NdAsO4 (I41/a), temperature: 300, mass of: Nd, mass: 209.0 by Boltzmann equation in r²SCAN, with Nd's mass set to 209 → orientation-averaged phonon thermal conductivity at 300 K from the Boltzmann transport equation using r²SCAN and a modified mass for one element 7.90 W/m·K, lattice thermal conductivity along the most conductive direction at 300 K (BTE, r2SCAN, atomic mass of one element changed) 8.69 W/m·K, lattice thermal conductivity along the least conductive direction at 300 K (BTE, r2SCAN, one element's atomic mass modified) 6.31 W/m·K, ratio of maximum to minimum directional lattice thermal conductivity at 300 K from the Boltzmann transport equation with r2SCAN and an altered atomic mass for one element 1.38, κ_lat (avg., isotopically pure, 300 K, r2SCAN-BTE, mass of one element modified) 8.00 W/m·K, mean fractional linewidth ⟨Γ/ω⟩ at T = 300 K from the phonon BTE (r2SCAN, one element assigned a different mass) 1.18 %
InSiSe3 (P-31m, no. 162), temperature: 300, mass of: Se, mass: 127.6 by Boltzmann equation in r²SCAN+rVV10, with Se's mass set to 127.6 → orientation-averaged phonon thermal conductivity at 300 K from the Boltzmann transport equation using r²SCAN and a modified mass for one element 3.41 W/m·K, lattice thermal conductivity along the most conductive direction at 300 K (BTE, r2SCAN, atomic mass of one element changed) 4.47 W/m·K, lattice thermal conductivity along the least conductive direction at 300 K (BTE, r2SCAN, one element's atomic mass modified) 1.29 W/m·K, ratio of maximum to minimum directional lattice thermal conductivity at 300 K from the Boltzmann transport equation with r2SCAN and an altered atomic mass for one element 3.48, κ_lat (avg., isotopically pure, 300 K, r2SCAN-BTE, mass of one element modified) 3.46 W/m·K, mean fractional linewidth ⟨Γ/ω⟩ at T = 300 K from the phonon BTE (r2SCAN, one element assigned a different mass) 1.68 %
Al4SiO8 (C2/m, no. 12), temperature: 300, mass of: Si, mass: 47.9 by Boltzmann equation in r²SCAN, with Si's mass set to 47.9 → orientation-averaged phonon thermal conductivity at 300 K from the Boltzmann transport equation using r²SCAN and a modified mass for one element 24.91 W/m·K, lattice thermal conductivity along the most conductive direction at 300 K (BTE, r2SCAN, atomic mass of one element changed) 36.51 W/m·K, lattice thermal conductivity along the least conductive direction at 300 K (BTE, r2SCAN, one element's atomic mass modified) 14.98 W/m·K, ratio of maximum to minimum directional lattice thermal conductivity at 300 K from the Boltzmann transport equation with r2SCAN and an altered atomic mass for one element 2.44, κ_lat (avg., isotopically pure, 300 K, r2SCAN-BTE, mass of one element modified) 24.99 W/m·K, mean fractional linewidth ⟨Γ/ω⟩ at T = 300 K from the phonon BTE (r2SCAN, one element assigned a different mass) 1.00 %
CuAu-type CuInS2, temperature: 300, mass of: In, mass: 31.0 by Boltzmann equation in r²SCAN, with In's mass set to 31 → orientation-averaged phonon thermal conductivity at 300 K from the Boltzmann transport equation using r²SCAN and a modified mass for one element 6.97 W/m·K, lattice thermal conductivity along the most conductive direction at 300 K (BTE, r2SCAN, atomic mass of one element changed) 7.36 W/m·K, lattice thermal conductivity along the least conductive direction at 300 K (BTE, r2SCAN, one element's atomic mass modified) 6.19 W/m·K, ratio of maximum to minimum directional lattice thermal conductivity at 300 K from the Boltzmann transport equation with r2SCAN and an altered atomic mass for one element 1.19, κ_lat (avg., isotopically pure, 300 K, r2SCAN-BTE, mass of one element modified) 7.00 W/m·K, mean fractional linewidth ⟨Γ/ω⟩ at T = 300 K from the phonon BTE (r2SCAN, one element assigned a different mass) 3.48 %
B1 SrO, temperature: 300, mass of: O, mass: 4.0 by Boltzmann equation in r²SCAN, with O's mass set to 4 → orientation-averaged phonon thermal conductivity at 300 K from the Boltzmann transport equation using r²SCAN and a modified mass for one element 28.74 W/m·K, lattice thermal conductivity along the most conductive direction at 300 K (BTE, r2SCAN, atomic mass of one element changed) 28.74 W/m·K, lattice thermal conductivity along the least conductive direction at 300 K (BTE, r2SCAN, one element's atomic mass modified) 28.74 W/m·K, ratio of maximum to minimum directional lattice thermal conductivity at 300 K from the Boltzmann transport equation with r2SCAN and an altered atomic mass for one element 1.00, κ_lat (avg., isotopically pure, 300 K, r2SCAN-BTE, mass of one element modified) 29.73 W/m·K, mean fractional linewidth ⟨Γ/ω⟩ at T = 300 K from the phonon BTE (r2SCAN, one element assigned a different mass) 2.02 %
Ag2Al2Te3S (C2, no. 5), temperature: 300, mass of: Al, mass: 107.9 by Boltzmann equation in r²SCAN, with Al's mass set to 107.9 → orientation-averaged phonon thermal conductivity at 300 K from the Boltzmann transport equation using r²SCAN and a modified mass for one element 1.16 W/m·K, lattice thermal conductivity along the most conductive direction at 300 K (BTE, r2SCAN, atomic mass of one element changed) 1.32 W/m·K, lattice thermal conductivity along the least conductive direction at 300 K (BTE, r2SCAN, one element's atomic mass modified) 1.00 W/m·K, ratio of maximum to minimum directional lattice thermal conductivity at 300 K from the Boltzmann transport equation with r2SCAN and an altered atomic mass for one element 1.32, κ_lat (avg., isotopically pure, 300 K, r2SCAN-BTE, mass of one element modified) 1.17 W/m·K, mean fractional linewidth ⟨Γ/ω⟩ at T = 300 K from the phonon BTE (r2SCAN, one element assigned a different mass) 3.57 %
Gd3AlO (Pm-3m, no. 221), temperature: 300, mass of: O, mass: 100.0 by Boltzmann equation in r²SCAN, with O's mass set to 100 (remark: without scattering by electrons or spins; metallic, and in good metals electrons carry most of the heat; the lattice part leaves out scattering by electrons, so may be too high) → orientation-averaged phonon thermal conductivity at 300 K from the Boltzmann transport equation using r²SCAN and a modified mass for one element 6.09 W/m·K, lattice thermal conductivity along the most conductive direction at 300 K (BTE, r2SCAN, atomic mass of one element changed) 6.09 W/m·K, lattice thermal conductivity along the least conductive direction at 300 K (BTE, r2SCAN, one element's atomic mass modified) 6.09 W/m·K, ratio of maximum to minimum directional lattice thermal conductivity at 300 K from the Boltzmann transport equation with r2SCAN and an altered atomic mass for one element 1.00, κ_lat (avg., isotopically pure, 300 K, r2SCAN-BTE, mass of one element modified) 6.18 W/m·K, a-axis lattice thermal conductivity κ_lat at 300 K with mass substitution on one element (r2SCAN, phonon BTE) 6.09 W/m·K
KBO2 (R-3c, no. 167), temperature: 300, mass of: K, mass: 7.0 by Boltzmann equation in r²SCAN, with K's mass set to 7 → orientation-averaged phonon thermal conductivity at 300 K from the Boltzmann transport equation using r²SCAN and a modified mass for one element 1.42 W/m·K, lattice thermal conductivity along the most conductive direction at 300 K (BTE, r2SCAN, atomic mass of one element changed) 1.53 W/m·K, lattice thermal conductivity along the least conductive direction at 300 K (BTE, r2SCAN, one element's atomic mass modified) 1.21 W/m·K, ratio of maximum to minimum directional lattice thermal conductivity at 300 K from the Boltzmann transport equation with r2SCAN and an altered atomic mass for one element 1.26, κ_lat (avg., isotopically pure, 300 K, r2SCAN-BTE, mass of one element modified) 1.43 W/m·K, mean fractional linewidth ⟨Γ/ω⟩ at T = 300 K from the phonon BTE (r2SCAN, one element assigned a different mass) 5.79 %
chalcopyrite BeGeAs2, temperature: 300, mass of: Be, mass: 112.4 by Boltzmann equation in r²SCAN+rVV10, with Be's mass set to 112.4 → orientation-averaged phonon thermal conductivity at 300 K from the Boltzmann transport equation using r²SCAN and a modified mass for one element 28.92 W/m·K, lattice thermal conductivity along the most conductive direction at 300 K (BTE, r2SCAN, atomic mass of one element changed) 29.35 W/m·K, lattice thermal conductivity along the least conductive direction at 300 K (BTE, r2SCAN, one element's atomic mass modified) 28.07 W/m·K, ratio of maximum to minimum directional lattice thermal conductivity at 300 K from the Boltzmann transport equation with r2SCAN and an altered atomic mass for one element 1.05, κ_lat (avg., isotopically pure, 300 K, r2SCAN-BTE, mass of one element modified) 29.32 W/m·K, mean fractional linewidth ⟨Γ/ω⟩ at T = 300 K from the phonon BTE (r2SCAN, one element assigned a different mass) 0.51 %
Cd2ZnTe3 (Cc, no. 9), temperature: 300, mass of: Cd, mass: 24.3 by Boltzmann equation in r²SCAN+rVV10, with Cd's mass set to 24.3 → orientation-averaged phonon thermal conductivity at 300 K from the Boltzmann transport equation using r²SCAN and a modified mass for one element 7.20 W/m·K, lattice thermal conductivity along the most conductive direction at 300 K (BTE, r2SCAN, atomic mass of one element changed) 7.46 W/m·K, lattice thermal conductivity along the least conductive direction at 300 K (BTE, r2SCAN, one element's atomic mass modified) 7.06 W/m·K, ratio of maximum to minimum directional lattice thermal conductivity at 300 K from the Boltzmann transport equation with r2SCAN and an altered atomic mass for one element 1.06, κ_lat (avg., isotopically pure, 300 K, r2SCAN-BTE, mass of one element modified) 7.33 W/m·K, mean fractional linewidth ⟨Γ/ω⟩ at T = 300 K from the phonon BTE (r2SCAN, one element assigned a different mass) 1.40 %
Mg2HgCdSe4 (I-42m, no. 121), temperature: 300, grain: 20, mass of: Hg, mass: 112.4 by Boltzmann equation in r²SCAN+rVV10, with Hg's mass set to 112.4 → orientation-averaged phonon thermal conductivity at 300 K from the Boltzmann transport equation using r²SCAN and a modified mass for one element 2.51 W/m·K, lattice thermal conductivity along the most conductive direction at 300 K (BTE, r2SCAN, atomic mass of one element changed) 2.82 W/m·K, lattice thermal conductivity along the least conductive direction at 300 K (BTE, r2SCAN, one element's atomic mass modified) 1.88 W/m·K, ratio of maximum to minimum directional lattice thermal conductivity at 300 K from the Boltzmann transport equation with r2SCAN and an altered atomic mass for one element 1.50, κ_lat (avg., isotopically pure, 300 K, r2SCAN-BTE, mass of one element modified) 2.55 W/m·K, mean fractional linewidth ⟨Γ/ω⟩ at T = 300 K from the phonon BTE (r2SCAN, one element assigned a different mass) 2.35 %
ordered BeTe0.5Se0.5 (I-42d, no. 122), temperature: 300, mass of: Be, mass: 40.0 by Boltzmann equation in r²SCAN+rVV10, with Be's mass set to 40 → orientation-averaged phonon thermal conductivity at 300 K from the Boltzmann transport equation using r²SCAN and a modified mass for one element 29.50 W/m·K, lattice thermal conductivity along the most conductive direction at 300 K (BTE, r2SCAN, atomic mass of one element changed) 29.75 W/m·K, lattice thermal conductivity along the least conductive direction at 300 K (BTE, r2SCAN, one element's atomic mass modified) 28.99 W/m·K, ratio of maximum to minimum directional lattice thermal conductivity at 300 K from the Boltzmann transport equation with r2SCAN and an altered atomic mass for one element 1.03, κ_lat (avg., isotopically pure, 300 K, r2SCAN-BTE, mass of one element modified) 31.58 W/m·K, mean fractional linewidth ⟨Γ/ω⟩ at T = 300 K from the phonon BTE (r2SCAN, one element assigned a different mass) 0.35 %
orthorhombic ZnSiN2 (Pna21), temperature: 300, grain: 20, mass of: Zn, mass: 12.0 by Boltzmann equation in r²SCAN+rVV10, with Zn's mass set to 12 → orientation-averaged phonon thermal conductivity at 300 K from the Boltzmann transport equation using r²SCAN and a modified mass for one element 131.33 W/m·K, lattice thermal conductivity along the most conductive direction at 300 K (BTE, r2SCAN, atomic mass of one element changed) 142.59 W/m·K, lattice thermal conductivity along the least conductive direction at 300 K (BTE, r2SCAN, one element's atomic mass modified) 124.85 W/m·K, ratio of maximum to minimum directional lattice thermal conductivity at 300 K from the Boltzmann transport equation with r2SCAN and an altered atomic mass for one element 1.14, κ_lat (avg., isotopically pure, 300 K, r2SCAN-BTE, mass of one element modified) 138.14 W/m·K, mean fractional linewidth ⟨Γ/ω⟩ at T = 300 K from the phonon BTE (r2SCAN, one element assigned a different mass) 0.22 %
monoclinic Li2CO3, temperature: 300, mass of: Li, mass: 23.0 by Boltzmann equation in r²SCAN, with Li's mass set to 23 → orientation-averaged phonon thermal conductivity at 300 K from the Boltzmann transport equation using r²SCAN and a modified mass for one element 5.36 W/m·K, lattice thermal conductivity along the most conductive direction at 300 K (BTE, r2SCAN, atomic mass of one element changed) 7.12 W/m·K, lattice thermal conductivity along the least conductive direction at 300 K (BTE, r2SCAN, one element's atomic mass modified) 3.54 W/m·K, ratio of maximum to minimum directional lattice thermal conductivity at 300 K from the Boltzmann transport equation with r2SCAN and an altered atomic mass for one element 2.01, κ_lat (avg., isotopically pure, 300 K, r2SCAN-BTE, mass of one element modified) 5.44 W/m·K, mean fractional linewidth ⟨Γ/ω⟩ at T = 300 K from the phonon BTE (r2SCAN, one element assigned a different mass) 3.33 %
ordered Cd0.2Zn0.8Se (I-4m2, no. 119), temperature: 300, mass of: Cd, mass: 65.4 by Boltzmann equation in r²SCAN+rVV10, with Cd's mass set to 65.4 → orientation-averaged phonon thermal conductivity at 300 K from the Boltzmann transport equation using r²SCAN and a modified mass for one element 9.23 W/m·K, lattice thermal conductivity along the most conductive direction at 300 K (BTE, r2SCAN, atomic mass of one element changed) 10.27 W/m·K, lattice thermal conductivity along the least conductive direction at 300 K (BTE, r2SCAN, one element's atomic mass modified) 7.17 W/m·K, ratio of maximum to minimum directional lattice thermal conductivity at 300 K from the Boltzmann transport equation with r2SCAN and an altered atomic mass for one element 1.43, κ_lat (avg., isotopically pure, 300 K, r2SCAN-BTE, mass of one element modified) 9.54 W/m·K, mean fractional linewidth ⟨Γ/ω⟩ at T = 300 K from the phonon BTE (r2SCAN, one element assigned a different mass) 1.29 %
RbGe3As3 (Pnma, no. 62), temperature: 300, mass of: Rb, mass: 39.1 by Boltzmann equation in r²SCAN+rVV10, with Rb's mass set to 39.1 → orientation-averaged phonon thermal conductivity at 300 K from the Boltzmann transport equation using r²SCAN and a modified mass for one element 2.78 W/m·K, lattice thermal conductivity along the most conductive direction at 300 K (BTE, r2SCAN, atomic mass of one element changed) 6.43 W/m·K, lattice thermal conductivity along the least conductive direction at 300 K (BTE, r2SCAN, one element's atomic mass modified) 0.49 W/m·K, ratio of maximum to minimum directional lattice thermal conductivity at 300 K from the Boltzmann transport equation with r2SCAN and an altered atomic mass for one element 13.03, κ_lat (avg., isotopically pure, 300 K, r2SCAN-BTE, mass of one element modified) 2.88 W/m·K, mean fractional linewidth ⟨Γ/ω⟩ at T = 300 K from the phonon BTE (r2SCAN, one element assigned a different mass) 1.05 %
chalcopyrite BeSnP2, temperature: 300, grain: 20, mass of: Be, mass: 24.3 by Boltzmann equation in r²SCAN, with Be's mass set to 24.3 → orientation-averaged phonon thermal conductivity at 300 K from the Boltzmann transport equation using r²SCAN and a modified mass for one element 24.91 W/m·K, lattice thermal conductivity along the most conductive direction at 300 K (BTE, r2SCAN, atomic mass of one element changed) 25.36 W/m·K, lattice thermal conductivity along the least conductive direction at 300 K (BTE, r2SCAN, one element's atomic mass modified) 24.01 W/m·K, ratio of maximum to minimum directional lattice thermal conductivity at 300 K from the Boltzmann transport equation with r2SCAN and an altered atomic mass for one element 1.06, κ_lat (avg., isotopically pure, 300 K, r2SCAN-BTE, mass of one element modified) 26.69 W/m·K, mean fractional linewidth ⟨Γ/ω⟩ at T = 300 K from the phonon BTE (r2SCAN, one element assigned a different mass) 0.40 %
ZnGaAsS (R3m), temperature: 300, mass of: S, mass: 75.0 by Boltzmann equation in r²SCAN+rVV10, with S's mass set to 75 → orientation-averaged phonon thermal conductivity at 300 K from the Boltzmann transport equation using r²SCAN and a modified mass for one element 18.36 W/m·K, lattice thermal conductivity along the most conductive direction at 300 K (BTE, r2SCAN, atomic mass of one element changed) 18.54 W/m·K, lattice thermal conductivity along the least conductive direction at 300 K (BTE, r2SCAN, one element's atomic mass modified) 18.02 W/m·K, ratio of maximum to minimum directional lattice thermal conductivity at 300 K from the Boltzmann transport equation with r2SCAN and an altered atomic mass for one element 1.03, κ_lat (avg., isotopically pure, 300 K, r2SCAN-BTE, mass of one element modified) 18.90 W/m·K, mean fractional linewidth ⟨Γ/ω⟩ at T = 300 K from the phonon BTE (r2SCAN, one element assigned a different mass) 0.80 %
Ag2InGaS4 (I-42m, no. 121), temperature: 300, mass of: S, mass: 79.0 by Boltzmann equation in r²SCAN, with S's mass set to 79 → orientation-averaged phonon thermal conductivity at 300 K from the Boltzmann transport equation using r²SCAN and a modified mass for one element 1.06 W/m·K, lattice thermal conductivity along the most conductive direction at 300 K (BTE, r2SCAN, atomic mass of one element changed) 1.20 W/m·K, lattice thermal conductivity along the least conductive direction at 300 K (BTE, r2SCAN, one element's atomic mass modified) 0.77 W/m·K, ratio of maximum to minimum directional lattice thermal conductivity at 300 K from the Boltzmann transport equation with r2SCAN and an altered atomic mass for one element 1.56, κ_lat (avg., isotopically pure, 300 K, r2SCAN-BTE, mass of one element modified) 1.06 W/m·K, mean fractional linewidth ⟨Γ/ω⟩ at T = 300 K from the phonon BTE (r2SCAN, one element assigned a different mass) 6.15 %
CF-type CaAl2O4, temperature: 300, mass of: Al, mass: 69.7 by Boltzmann equation in r²SCAN, with Al's mass set to 69.7 → orientation-averaged phonon thermal conductivity at 300 K from the Boltzmann transport equation using r²SCAN and a modified mass for one element 12.01 W/m·K, lattice thermal conductivity along the most conductive direction at 300 K (BTE, r2SCAN, atomic mass of one element changed) 16.89 W/m·K, lattice thermal conductivity along the least conductive direction at 300 K (BTE, r2SCAN, one element's atomic mass modified) 9.46 W/m·K, ratio of maximum to minimum directional lattice thermal conductivity at 300 K from the Boltzmann transport equation with r2SCAN and an altered atomic mass for one element 1.78, κ_lat (avg., isotopically pure, 300 K, r2SCAN-BTE, mass of one element modified) 12.09 W/m·K, mean fractional linewidth ⟨Γ/ω⟩ at T = 300 K from the phonon BTE (r2SCAN, one element assigned a different mass) 1.50 %
cubic Lu2Ge2O7, temperature: 300, mass of: Ge, mass: 118.7 by Boltzmann equation in r²SCAN, with Ge's mass set to 118.7 → orientation-averaged phonon thermal conductivity at 300 K from the Boltzmann transport equation using r²SCAN and a modified mass for one element 4.42 W/m·K, lattice thermal conductivity along the most conductive direction at 300 K (BTE, r2SCAN, atomic mass of one element changed) 4.42 W/m·K, lattice thermal conductivity along the least conductive direction at 300 K (BTE, r2SCAN, one element's atomic mass modified) 4.42 W/m·K, ratio of maximum to minimum directional lattice thermal conductivity at 300 K from the Boltzmann transport equation with r2SCAN and an altered atomic mass for one element 1.00, κ_lat (avg., isotopically pure, 300 K, r2SCAN-BTE, mass of one element modified) 4.45 W/m·K, mean fractional linewidth ⟨Γ/ω⟩ at T = 300 K from the phonon BTE (r2SCAN, one element assigned a different mass) 2.71 %
chalcopyrite CuGaTe2 (I-42d), temperature: 300, mass of: Ga, mass: 115.0 by Boltzmann equation in r²SCAN+rVV10, with Ga's mass set to 115 → orientation-averaged phonon thermal conductivity at 300 K from the Boltzmann transport equation using r²SCAN and a modified mass for one element 11.81 W/m·K, lattice thermal conductivity along the most conductive direction at 300 K (BTE, r2SCAN, atomic mass of one element changed) 12.08 W/m·K, lattice thermal conductivity along the least conductive direction at 300 K (BTE, r2SCAN, one element's atomic mass modified) 11.67 W/m·K, ratio of maximum to minimum directional lattice thermal conductivity at 300 K from the Boltzmann transport equation with r2SCAN and an altered atomic mass for one element 1.04, κ_lat (avg., isotopically pure, 300 K, r2SCAN-BTE, mass of one element modified) 12.04 W/m·K, mean fractional linewidth ⟨Γ/ω⟩ at T = 300 K from the phonon BTE (r2SCAN, one element assigned a different mass) 1.10 %
AgMg2GaS4 (Pmn2_1, no. 31), temperature: 300, mass of: Ag, mass: 300.0 by Boltzmann equation in r²SCAN, with Ag's mass set to 300 → orientation-averaged phonon thermal conductivity at 300 K from the Boltzmann transport equation using r²SCAN and a modified mass for one element 2.44 W/m·K, lattice thermal conductivity along the most conductive direction at 300 K (BTE, r2SCAN, atomic mass of one element changed) 2.60 W/m·K, lattice thermal conductivity along the least conductive direction at 300 K (BTE, r2SCAN, one element's atomic mass modified) 2.18 W/m·K, ratio of maximum to minimum directional lattice thermal conductivity at 300 K from the Boltzmann transport equation with r2SCAN and an altered atomic mass for one element 1.19, κ_lat (avg., isotopically pure, 300 K, r2SCAN-BTE, mass of one element modified) 2.48 W/m·K, mean fractional linewidth ⟨Γ/ω⟩ at T = 300 K from the phonon BTE (r2SCAN, one element assigned a different mass) 2.25 %
MgBeTe2 (I-42d), temperature: 300, mass of: Mg, mass: 112.4 by Boltzmann equation in r²SCAN+rVV10, with Mg's mass set to 112.4 → orientation-averaged phonon thermal conductivity at 300 K from the Boltzmann transport equation using r²SCAN and a modified mass for one element 7.34 W/m·K, lattice thermal conductivity along the most conductive direction at 300 K (BTE, r2SCAN, atomic mass of one element changed) 7.76 W/m·K, lattice thermal conductivity along the least conductive direction at 300 K (BTE, r2SCAN, one element's atomic mass modified) 6.49 W/m·K, ratio of maximum to minimum directional lattice thermal conductivity at 300 K from the Boltzmann transport equation with r2SCAN and an altered atomic mass for one element 1.19, κ_lat (avg., isotopically pure, 300 K, r2SCAN-BTE, mass of one element modified) 7.70 W/m·K, mean fractional linewidth ⟨Γ/ω⟩ at T = 300 K from the phonon BTE (r2SCAN, one element assigned a different mass) 0.67 %
Cu2BeSiTe4 (I-4, no. 82), temperature: 300, mass of: Cu, mass: 107.9 by Boltzmann equation in r²SCAN+rVV10, with Cu's mass set to 107.9 → orientation-averaged phonon thermal conductivity at 300 K from the Boltzmann transport equation using r²SCAN and a modified mass for one element 7.57 W/m·K, lattice thermal conductivity along the most conductive direction at 300 K (BTE, r2SCAN, atomic mass of one element changed) 7.65 W/m·K, lattice thermal conductivity along the least conductive direction at 300 K (BTE, r2SCAN, one element's atomic mass modified) 7.41 W/m·K, ratio of maximum to minimum directional lattice thermal conductivity at 300 K from the Boltzmann transport equation with r2SCAN and an altered atomic mass for one element 1.03, κ_lat (avg., isotopically pure, 300 K, r2SCAN-BTE, mass of one element modified) 7.73 W/m·K, mean fractional linewidth ⟨Γ/ω⟩ at T = 300 K from the phonon BTE (r2SCAN, one element assigned a different mass) 0.90 %
Al2BiAs (I-42d), temperature: 300, mass of: As, mass: 209.0 by Boltzmann equation in r²SCAN+rVV10, with As's mass set to 209 → orientation-averaged phonon thermal conductivity at 300 K from the Boltzmann transport equation using r²SCAN and a modified mass for one element 27.25 W/m·K, lattice thermal conductivity along the most conductive direction at 300 K (BTE, r2SCAN, atomic mass of one element changed) 28.68 W/m·K, lattice thermal conductivity along the least conductive direction at 300 K (BTE, r2SCAN, one element's atomic mass modified) 24.40 W/m·K, ratio of maximum to minimum directional lattice thermal conductivity at 300 K from the Boltzmann transport equation with r2SCAN and an altered atomic mass for one element 1.18, κ_lat (avg., isotopically pure, 300 K, r2SCAN-BTE, mass of one element modified) 27.25 W/m·K, mean fractional linewidth ⟨Γ/ω⟩ at T = 300 K from the phonon BTE (r2SCAN, one element assigned a different mass) 0.31 %
ordered BeTe0.75Se0.25 (P-43m, no. 215), temperature: 300, mass of: Be, mass: 1.0 by Boltzmann equation in r²SCAN+rVV10, with Be's mass set to 1 → orientation-averaged phonon thermal conductivity at 300 K from the Boltzmann transport equation using r²SCAN and a modified mass for one element 67.75 W/m·K, lattice thermal conductivity along the most conductive direction at 300 K (BTE, r2SCAN, atomic mass of one element changed) 67.75 W/m·K, lattice thermal conductivity along the least conductive direction at 300 K (BTE, r2SCAN, one element's atomic mass modified) 67.75 W/m·K, ratio of maximum to minimum directional lattice thermal conductivity at 300 K from the Boltzmann transport equation with r2SCAN and an altered atomic mass for one element 1.00, κ_lat (avg., isotopically pure, 300 K, r2SCAN-BTE, mass of one element modified) 132.66 W/m·K, mean fractional linewidth ⟨Γ/ω⟩ at T = 300 K from the phonon BTE (r2SCAN, one element assigned a different mass) 0.20 %
CsMgScS3 (Cmcm, no. 63), temperature: 300, mass of: Cs, mass: 23.0 by Boltzmann equation in r²SCAN, with Cs's mass set to 23 → orientation-averaged phonon thermal conductivity at 300 K from the Boltzmann transport equation using r²SCAN and a modified mass for one element 2.81 W/m·K, lattice thermal conductivity along the most conductive direction at 300 K (BTE, r2SCAN, atomic mass of one element changed) 4.20 W/m·K, lattice thermal conductivity along the least conductive direction at 300 K (BTE, r2SCAN, one element's atomic mass modified) 0.89 W/m·K, ratio of maximum to minimum directional lattice thermal conductivity at 300 K from the Boltzmann transport equation with r2SCAN and an altered atomic mass for one element 4.72, κ_lat (avg., isotopically pure, 300 K, r2SCAN-BTE, mass of one element modified) 2.84 W/m·K, mean fractional linewidth ⟨Γ/ω⟩ at T = 300 K from the phonon BTE (r2SCAN, one element assigned a different mass) 2.50 %
HfO2 (P-3m1, no. 164), temperature: 300, mass of: O, mass: 32.1 by Boltzmann equation in r²SCAN+rVV10, with O's mass set to 32.1 → orientation-averaged phonon thermal conductivity at 300 K from the Boltzmann transport equation using r²SCAN and a modified mass for one element 10.94 W/m·K, lattice thermal conductivity along the most conductive direction at 300 K (BTE, r2SCAN, atomic mass of one element changed) 14.74 W/m·K, lattice thermal conductivity along the least conductive direction at 300 K (BTE, r2SCAN, one element's atomic mass modified) 3.32 W/m·K, ratio of maximum to minimum directional lattice thermal conductivity at 300 K from the Boltzmann transport equation with r2SCAN and an altered atomic mass for one element 4.44, κ_lat (avg., isotopically pure, 300 K, r2SCAN-BTE, mass of one element modified) 10.96 W/m·K, mean fractional linewidth ⟨Γ/ω⟩ at T = 300 K from the phonon BTE (r2SCAN, one element assigned a different mass) 2.50 %
Mg3TeO6 (R-3, no. 148), temperature: 300, mass of: Te, mass: 27.0 by Boltzmann equation in r²SCAN, with Te's mass set to 27 → orientation-averaged phonon thermal conductivity at 300 K from the Boltzmann transport equation using r²SCAN and a modified mass for one element 9.23 W/m·K, lattice thermal conductivity along the most conductive direction at 300 K (BTE, r2SCAN, atomic mass of one element changed) 9.23 W/m·K, lattice thermal conductivity along the least conductive direction at 300 K (BTE, r2SCAN, one element's atomic mass modified) 9.23 W/m·K, ratio of maximum to minimum directional lattice thermal conductivity at 300 K from the Boltzmann transport equation with r2SCAN and an altered atomic mass for one element 1.00, κ_lat (avg., isotopically pure, 300 K, r2SCAN-BTE, mass of one element modified) 9.32 W/m·K, mean fractional linewidth ⟨Γ/ω⟩ at T = 300 K from the phonon BTE (r2SCAN, one element assigned a different mass) 1.56 %
AgIn3P2Te2 (P-4m2), temperature: 300, mass of: Te, mass: 32.1 by Boltzmann equation in r²SCAN, with Te's mass set to 32.1 → orientation-averaged phonon thermal conductivity at 300 K from the Boltzmann transport equation using r²SCAN and a modified mass for one element 3.67 W/m·K, lattice thermal conductivity along the most conductive direction at 300 K (BTE, r2SCAN, atomic mass of one element changed) 4.45 W/m·K, lattice thermal conductivity along the least conductive direction at 300 K (BTE, r2SCAN, one element's atomic mass modified) 2.11 W/m·K, ratio of maximum to minimum directional lattice thermal conductivity at 300 K from the Boltzmann transport equation with r2SCAN and an altered atomic mass for one element 2.11, κ_lat (avg., isotopically pure, 300 K, r2SCAN-BTE, mass of one element modified) 3.68 W/m·K, mean fractional linewidth ⟨Γ/ω⟩ at T = 300 K from the phonon BTE (r2SCAN, one element assigned a different mass) 1.35 %
wurtzite-derived MgGeN2, temperature: 300, mass of: Ge, mass: 28.1 by Boltzmann equation in r²SCAN+rVV10, with Ge's mass set to 28.1 → orientation-averaged phonon thermal conductivity at 300 K from the Boltzmann transport equation using r²SCAN and a modified mass for one element 78.85 W/m·K, lattice thermal conductivity along the most conductive direction at 300 K (BTE, r2SCAN, atomic mass of one element changed) 80.37 W/m·K, lattice thermal conductivity along the least conductive direction at 300 K (BTE, r2SCAN, one element's atomic mass modified) 77.92 W/m·K, ratio of maximum to minimum directional lattice thermal conductivity at 300 K from the Boltzmann transport equation with r2SCAN and an altered atomic mass for one element 1.03, κ_lat (avg., isotopically pure, 300 K, r2SCAN-BTE, mass of one element modified) 85.23 W/m·K, mean fractional linewidth ⟨Γ/ω⟩ at T = 300 K from the phonon BTE (r2SCAN, one element assigned a different mass) 0.35 %